Computed values

r2SCAN predicts that the hafnium-nitrogen pair (Hf$_{Y}$–N$_{O}$) in cubic Y$_{2}$O$_{3}$ (Ia$\bar{3}$) (charge 0, C1 symmetry, local vibrational mode: the only one) (remark: its lab check passed, but had no case like this) has a Δω$_{harm}$ (¹⁴N → ¹⁵N at the defect N) of -17.4 cm^-1.
r2SCAN predicts that the nitrogen-rhenium pair (N$_{S}$–Re$_{Mo}$) in 2H-MoS$_{2}$ (2H polytype, at the measured lattice, charge 0, Cs symmetry, local vibrational mode: the 2nd highest of 4) has a Δω$_{harm}$ (¹⁴N → ¹⁵N at the defect N) of -17.4 cm^-1.
r2SCAN gives the carbon-lanthanum pair (C$_{O}$–La$_{Hf}$) in monoclinic HfO$_{2}$ (P2$_{1}$/c) (charge -1, at a 4-fold site of O, C1 symmetry, local vibrational mode: the only one, an asymmetric Hf-C-Hf stretch) (remark: its lab check passed, but had no case like this) a harmonic isotopic shift Δν relative to ¹²C on ¹³C labeling of the defect's C atom of -28.3 cm^-1.
r2SCAN gives the carbon-phosphorus pair (C$_{P}$–P$_{In}$) in zinc-blende InP (charge -1, C3v symmetry, local vibrational mode: the 5th highest of 6, in a phonon gap) (remark: its lab check passed, but had no case like this) a harmonic isotopic shift Δν relative to ¹²C on ¹³C labeling of the defect's C atom of -0.9 cm^-1.
r2SCAN gives the germanium-magnesium pair (Ge$_{Ga}$–Mg$_{Ga}$) in hexagonal GaN (charge 0, C1 symmetry, local vibrational mode: the 4th highest of 4, in a phonon gap) (remark: its lab check passed, but had no case like this) a harmonic wavenumber shift Δν̃ of the ²⁶Mg-labelled defect relative to the ²⁴Mg defect of -5.2 cm^-1.
r2SCAN gives the carbon-yttrium pair (C$_{Al}$–Y$_{Al}$) in alpha-Al$_{2}$O$_{3}$ (charge -1, C1 symmetry, local vibrational mode: the 2nd highest of 2 found about its light atoms) (remark: its lab check passed, but had no case like this; the structure may be metastable in r2SCAN; may lie within the host's longitudinal optical band) a harmonic isotopic shift Δν relative to ¹²C on ¹³C labeling of the defect's C atom of -14.4 cm^-1.
r2SCAN gives the molybdenum-silicon pair (Mo$_{In}$–Si$_{In}$) in bixbyite In$_{2}$O$_{3}$ (Ia$\bar{3}$) (charge +2, C1 symmetry, local vibrational mode: the 4th highest of 4 found about its light atoms) (remark: its lab check passed, but had no case like this) a ²⁸Si→³⁰Si isotope shift of the harmonic frequency for the defect's Si atom of -4.9 cm^-1.
r2SCAN gives the carbon-gallium pair (C$_{Si}$–Ga$_{Si}$) in 4H-SiC (P6$_{3}$mc) (4H polytype, charge -1, Cs symmetry, local vibrational mode: the 4th highest of 4, mainly a stretch of C-C, in a phonon gap) (remark: its lab check passed, but had no case like this) a harmonic isotopic shift Δν relative to ¹²C on ¹³C labeling of the defect's C atom of -2.6 cm^-1 and a harmonic isotopic shift Δν relative to ¹²C on ¹³C labeling of a single site 1.69 Å from the C of the defect of -12.5 cm^-1.
r2SCAN gives the sulfur-vacancy pair (S$_{O}$–v$_{O}$) in wurtzite ZnO (P6$_{3}$mc) (charge 0, Cs symmetry, local vibrational mode: the 2nd highest of 3, in a phonon gap) (remark: its lab check passed, but had no case like this) a harmonic frequency shift Δω for ³⁴S relative to ³²S at the defect's sulfur site of -7.3 cm^-1.
r2SCAN predicts that Sc on Al's site next to interstitial N in wurtzite AlN (P63mc) (charge +2, C1 but nearly Cs symmetry, local vibrational mode: the only one, mainly a stretch of N-N) has a Δω$_{harm}$ (¹⁴N → ¹⁵N at the defect N) of -30.9 cm^-1 and a change in harmonic vibrational wavenumber when one ¹⁴N lying 1.19 Å from the defect's nitrogen is replaced by ¹⁵N of -30.5 cm^-1.
r2SCAN gives the aluminum-vacancy pair (Al$_{La}$–v$_{O}$) in hexagonal La$_{2}$O$_{3}$ (charge +2, at a 6-fold site of O, 4-fold site of O and a 4-fold site of O, C1 symmetry, local vibrational mode: the 4th highest of 4) (remark: its lab check passed, but had no case like this) a harmonic isotopic shift on replacing ¹⁶O with ¹⁸O at a site 1.82 Å from the defect's Al of -14.1 cm^-1.
r2SCAN predicts that Be on Zr's site in monoclinic ZrO2 (P21/c) (charge -2, C1 symmetry, local vibrational mode: the highest of 2) (remark: its lab check passed, but had no case like this) has a harmonic isotopic shift on replacing ¹⁶O with ¹⁸O at a site 1.53 Å from the defect's Be of -9.3 cm^-1.